Calculated properties

compound & case & functional & remark & infrared intensity per cell for polarization perpendicular to the surface [km/mol] \\
\hline
(101) surface of α-cristobalite SiO2 with 4.9 Q³ silanols/nm² & band of the bend of OH bonded to Si (mixed with the Si-O stretch of OH bonded to Si; motion of the slab's own bonds; 2 modes per cell) at the reacting site before the step O-HfBr3* + H → O-HfBr2* + HBr (earlier: HfBr4 binds at O-H and loses Br as HBr), simulation cell of 1.6 nm² & r2SCAN+rVV10 & not checked against measurements; less sure, as it couples to atoms that were held & 70 \\
a-InGaZnO4 terminated by OH at an areal density of 6.9 nm⁻² & band of the Ga-O stretch of OH bonded to Ga (one mode per cell) at the reacting site before the step O-H* + O-SiH3* → (O)2SiH2* + H2 (earlier: SiH3(NiPr2) binds at O-H and loses NiPr2 as HNiPr2), simulation cell of 1.2 nm² & GGA-PBEsol & not checked against measurements; one small patch, and a learned potential made the glass & 10 \\
surface-hydroxylated α-Al2O3(0001) with bridge-bonded OH at an areal density of 15.3 nm⁻² & band of the Ru-C stretch of CH bonded to two C and Ru (mixed with the skeletal bend at CH bonded to two C and Ru; the higher in wavenumber of 2 such; one mode per cell) at the reacting site after the step Ru(chd)(CO)3 → Ru(chd)(CO)2* + CO (chd = 1,3-cyclohexadiene), simulation cell of 1.4 nm² & r2SCAN+rVV10 & not checked against measurements; the product may have lower forms; less sure, as it couples to atoms that were held & 0.0 \\
β-Si3N4(0001) functionalized with NH2 at 6.0/nm² and NH at 6.0/nm² & band of the symmetric N-H stretch of weakly hydrogen-bonded NH2 bonded to Si (3 modes per cell) at the reacting site before the step N-H* + Mo(NtBu)2(NMe2)2 → N-Mo(NtBu)2(NMe2)* + HNMe2, simulation cell of 1.5 nm² & rev-vdW-DF2 & not checked against measurements & 0.0 \\
Si(100)-(2×1), with one H on each dimer atom & band of the rock of CH3 bonded to N (the 3rd highest in wavenumber of 3 such; 4 modes per cell) at the reacting site after the step Si-H* + HfCp(NMe2)3 → Si-Hf(C5H5)(NMe2)2* + HNMe2, 1.2 nm² cell & GGA-PBEsol & not checked against measurements; the product may have lower forms & 0.2 \\
bare Ru(0001) & band of the skeletal bend at N bonded to two C and two Ru (mixed with the antisymmetric Ru-N stretch of N bonded to two C and two Ru; skeletal bend at Ru bonded to N and 9 Ru; the lower in wavenumber of 2 such; one mode per cell) at the reacting site after the step Ti(NMe2)4 → Ti(NMe2)3* + NMe2*, 1.0 nm² cell & GGA-PBEsol & not checked against measurements; the product may have lower forms & 0.1 \\
hydroxylated m-HfO2(-111) surface (OH coverage: 2.3 nm⁻² terminal, 2.3 nm⁻² bridging) & band of the Zr-O stretch of O bonded to two Hf and Zr (mixed with the skeletal bend at Hf bonded to Cl and six O; one mode per cell) at the reacting site after the step O-H* + ZrCl4 → O-ZrCl3* + HCl, simulation cell of 1.3 nm² & GGA-PBEsol & not checked against measurements; the product may have lower forms & 96 \\